Calculated properties

| formula | space group | case | theory | remark | result | experiment |
|---|---|---|---|---|---|---|
| TiReC₂ | P6₃/mmc | - | r²SCAN | - | B_0 332 GPa | - |
| MgAs₂ | I4₁22 | - | TASK | - | computed offset of the lowest direct gap above the band gap from the TASK meta-GGA 0.00 eV | - |
| KBa₄Be₄V₂O₆(BO₃)₄ICl₂ | P4₂nm | - | GGA-PBEsol | - | B_0 48 GPa | - |
| (100) Zr₃Co₃CuSnBi₂ surface | Imm2 | NSP calculation | r²SCAN+rVV10 | - | workfunction 4.12 eV | - |
| CsNa₂Be₆(BO₃)₅ | C2 | - | DD-RSH-CAM with spin-orbit coupling | - | computed energy gap 9.05 eV | - |
| Y₄Se₃S | Cmmm | - | isotropic Eliashberg theory in r²SCAN | - | superconducting critical temperature T_c from the isotropic Eliashberg equations 1.0 K | - |
| ZrCl₂ | P6₃/mmc | - | r²SCAN+rVV10 | - | enthalpy of formation -2.04 eV/atom | ZrCl2 (phase not stated): formation enthalpy = -502 kJ/mol (298.15 K) |
| Mg3NbN3F | Pmmm | - | r²SCAN | - | crystallographic density D_x 4.55 g/cc; signed distance to the hull of all other phases (positive above) 98 meV per atom; cohesive energy per atom 4.92 eV/atom; DOS(E_F) 0.15 per eV per atom | - |
| LiAl(CN2)2 | Pbcn | - | B3LYP | - | net spin moment 0.00 μB per atom | - |
| W2IrAl2 | I4/mmm | - | r²SCAN | - | enthalpy of formation -0.33 eV/atom | - |
| willemite-type Zn₂GeO₄ | - | - | r²SCAN | - | dn_avg/dP -0.83 10⁻³ per GPa; max. stress optical coefficient (SOC) 10.1 per TPa; largest longitudinal-mode acousto-optic figure of merit 0.81 10⁻¹⁵ s³/kg; largest Brillouin scattering figure of merit n⁷p²/ρv 3.3 10⁻⁹ m² s/kg | - |
| Ba11CdTe4O24 | I41/a | - | r²SCAN+rVV10 | - | net spin moment 0.00 μB per atom | - |
| Mg2Cu3Zn | P63/mmc | - | r²SCAN | - | ratio of the second-largest to the largest principal plasma energy 1; solar absorptance of a flat surface 22 %; visible light transmission (VLT) at 10 nm film thickness 28 %; localised surface plasmon Q factor (−ε_1/ε_2) for 800 nm light 1.35; reflectance (800 nm) 80 %; polarization contrast in reflectance at 800 nm 10 points | - |
| NaSnP | P6₃mc | - | r²SCAN+rVV10 | - | net spin moment 0.00 μB per atom | - |
| ScHSe | P-6m2 | - | HSE | - | computed energy gap 1.48 eV | - |
| Cs₂CdSiSe₄ | Pca2₁ | - | HSE | - | computed energy gap 2.91 eV | - |
| Ta₂V₄O₉ | R-3c | - | r²SCAN+U | - | signed distance to the hull of all other phases (positive above) 49 meV per atom | - |
| CuTa2O6 | P21/c | - | r²SCAN | - | B_0 193 GPa | - |
| Ruddlesden–Popper Sr₃Sn₂O₇ | Cmc2₁ | - | r²SCAN | - | crystallographic density D_x 5.96 g/cc; signed distance to the hull of all other phases (positive above) 0 meV per atom; cohesive energy per atom 5.23 eV/atom | - |
| (011) MnNiSn surface | Cmcm | - | r²SCAN | - | workfunction 4.30 eV | - |
| ScSiS₃ | R-3 | - | r²SCAN+rVV10 | - | net spin moment 0.00 μB per atom | - |
| KZr₂Ni₂Bi₃ | P-3m1 | - | r²SCAN | - | enthalpy of formation -0.41 eV/atom | - |
| (Se₆)(Te₃Se₃) | R3 | - | r²SCAN+rVV10 | - | B_0 16 GPa | - |
| MgMnVF₆ | P4₂nm | temperature: 300 | r²SCAN+U | without scattering by spins | largest eigenvalue of κ_lat (r2SCAN+U, phonon BTE, T = 300 K) 8.76 W/mK; average κ_L at room temperature without isotope scattering (r2SCAN+U, phonon BTE) 7.81 W/mK; BTE-calculated LTC along the a axis at room temperature using r2SCAN+U 7.27 W/mK; lattice contribution to the thermal conductivity along b at room temperature (Peierls–Boltzmann equation, r2SCAN with a Hubbard U correction) 7.27 W/mK; c-axis lattice thermal conductivity at room temperature from the Boltzmann transport equation with r2SCAN+U 8.76 W/mK | - |